Simulation summary

Within RPBE//rev-vdW-DF2, the reaction SiH3CH3* → CH3* + SiH3* on Ni-terminated δ-Ni2Si(100) (axes b < a < c) precovered with 2.9 CH2CHCH2 per nm² (1.05 nm² cell) (remark: the barrier may be too high, as the path starts above the reactants' lowest state; the layer rearranges into a higher form than its reference, and a lower one may exist; an earlier saddle may be higher) is found to have an ETS relative to the gas-phase reactant of 1.31 eV. Within r2SCAN on HSE06 geometries, B on Si's site next to P on Si's site in Si2N2O (space group Cmc21) (charge -1, spin 1/2, about C1 symmetry, nucleus: Si with 1 O at 1.63 Å and 3 N at 1.71 to 1.74 Å, 3.16 Å from the atom with the most spin) (remark: this charge is never the stable one) is found to have a spin density integrated over the atom's Voronoi cell of 0.021 electrons. The reaction As(CH3)3(g) → As(CH3)2* + CH3* (dissociative adsorption; As(CH3)2 goes to the P atom and CH3 to the Ga atom) at two bonded surface atoms (bare Ga and bare P) on pristine (110) facet of GaP (1.25 nm² cell) was studied in r2SCAN+rVV10, where its ZPE(TS) − ZPE(adsorbed reactants) equals -0.09 eV, its zero-point energy correction to the transition-state energy relative to the separated reactants equals -0.04 eV, its zero-point energy correction to the adsorption energy before reaction equals 0.05 eV and its zero-point correction to the reaction energy from the separated reactants to the product equals 0.01 eV. A Zn atom (bonded to 4 O; 3.61 Å from the defect) at an O vacancy holding one H (charge +1; as H on metal; the missing O was bonded to 1 Ga and 3 Zn; nearest metals Zn at 1.6 Å, Ga at 2.3 Å, Zn at 2.5 Å, Ga at 3.0 Å and Zn at 3.2 Å) in amorphous 1:3:6 indium-gallium-zinc oxide was studied in LAK on r2SCAN geometries (remark: such values missed their lab check; a learned potential made the glass; the sign means little, as η is near 1), where its ⁶⁷Zn C_Q equals 15.1 MHz. Within r2SCAN, diffusion of the interstitial Cu in bulk WC-type TaN (remark: not checked against measurements; a path might leave an antisite behind) is found to have a diffusion barrier of 4.32 eV. the reaction HCOOH* → HCO* + OH* on Rh(211) precovered with 1.7 (MeCp) per nm² (1.78 nm² cell) was studied in harmonic transition-state theory on optB88-vdW//rev-vdW-DF2 (remark: the same calculation in rev-vdW-DF2 missed its lab check on clean surfaces' barriers; the layer rearranges into a lower form than its reference; the layer has a lower arrangement that the search missed), where its log10(k_rev/s⁻¹) at 300 °C, per site at unit coverages equals 3.3. Within rev-vdW-DF2, an ordered monolayer of the carboxylic acid C5H10O2 (R-COOH → RCOO* + ½ H2, R = butyl) on pristine (0001) facet of Re (4.36 molecules per nm², 2 per cell) is found to have a gauche defect count of the molecular tails of 0 per cell, an average number of bonds formed with the substrate of 2 per molecule and an avg. bond length, adsorbate O to substrate Re of 2.13 Å. Within r2SCAN+rVV10, Sn_4 cluster supported on a WS₂ monolayer (lowest heaped or upright form) is found to have a d_min(Sn-Sn) in the cluster of 2.82 Å, a min. distance to a surface sulfur atom of 3.50 Å, a Q_Bader of the cluster of 0.14 e, a cluster-projected net spin moment, Hirshfeld scheme of 0.0 μ_B and a cluster–substrate binding energy excluding the relaxation of the detached cluster (positive = bound) of 0.45 eV. Mn_4 cluster adsorbed on a freestanding MoS₂ monolayer with a top-side S vacancy concentration of 1/16 (lowest form found, unreacted with the surface) was studied in rev-vdW-DF2 (remark: the same calculation in r2SCAN+rVV10 missed its lab check; each separated part has a vacancy of its own; rests on an intact structure that is metastable against reacting with the surface), where its E_detach (one atom to an isolated adatom) equals -0.58 eV. Within HSE06, the point defect As_Se in MgZnSe₂ (space group P-4m2) (an ordered alloy) (remark: the host's gap may be too narrow; not checked against measurements) is found to have an ε(+1/0) − Ev of 0.45 eV, an Ec − ε(+1/0) of 2.49 eV, an ε(0/−1) − Ev of 1.22 eV and an Ec − ε(0/−1) of 1.72 eV. Within PBEsol ΔSCF on HSE06 geometries, a Ge atom (bonded to 1 Si at 2.41 Å and 2 Ge at 2.46 to 2.53 Å; 2.0 Å from the defect's centre; 2.0 Å into the Si0.5Ge0.5 from the interface) at a Si vacancy (charge -1; spin moment 1 μB; 0.7 Å into the Si0.5Ge0.5 from the interface) in a stack of pseudomorphic Si0.5Ge0.5 on Si(001) (remark: atoms' shifts narrowly missed their lab check; one small model of the interface; the mean of any spin-split line) is found to have a Ge 2p core-level shift (CLS) referenced to the same atom in the defect-free cell of -0.71 eV. Zn_Al-V_Al in sapphire (alumina) (charge -2, spin 1, about C1 symmetry, nucleus: Al with 6 O at 1.80 to 2.06 Å, 1.87 Å from the atom with the most spin) was studied in PBEsol on HSE06 geometries, where its ²⁷Al quadrupolar coupling constant equals 1.34 MHz and its spin density integrated over the atom's Voronoi cell equals -0.003 electrons. the reaction MoCp2Cl2* → MoCpCl2* + (Cp)* on Mo(110) precovered with 9.1 NH per nm² (1.75 nm² cell) was studied in harmonic transition-state theory on rev-vdW-DF2 (remark: this method missed its lab check on clean surfaces' barriers; the layer rearranges into a higher form than its reference, and a lower one may exist; an adsorbed state may be short-lived; the layer has a lower arrangement that the search missed; only an estimate, as no saddle converged; may be too fast, as any rise to the separated fragments isn't counted), where its log10 of the forward rate coefficient in s⁻¹ at 200 °C equals 4.8, its log10 of the forward rate coefficient in s⁻¹ at 300 °C equals 6.1 and its log10 of the forward rate coefficient in s⁻¹ at 400 °C equals 7.0. Within PBEsol ΔSCF on r2SCAN+rVV10 geometries, an N atom (in C2H6N; bonded to 2 C, and to Ti of the surface) of the adsorbed product of the step Ta(NMe2)5 → Ta(NMe2)4* + NMe2* on bare anatase TiO2(101) (coverage 0.86 per nm²) (remark: its lab check passed, but had no case like this; the product may have lower forms) is found to have a N 1s BE (vs. E_vac of the adsorbate-free surface, one-point calibration to experiment) of 403.16 eV. Within RPBE, Ni at the Ir(111)/TiN(111) coincidence interface with N-terminated TiN (one solute atom per 1.02 nm², matched at 16:13 surface cells, rotated by 13.9°, TiN strained by 0.8% and 0.8%) (remark: the same calculation in r2SCAN missed its lab check; an idealized interface, with no sites tried inside the TiN) is found to have a Δ(2γ_int) per solute atom in the Rice-Wang model, solute on the Ir fracture surface (negative = embrittling) of -0.97 eV. the CCHCCH(O)CH₂CH₂CC* fragmentation step giving CCCH₂CH₂CH(C)O* + CHC* on an Ir(100) slab was studied in RPBE//rev-vdW-DF2 (remark: not checked against measurements), where its reaction energy E_rxn, non-interacting separate adsorbates equals -0.17 eV.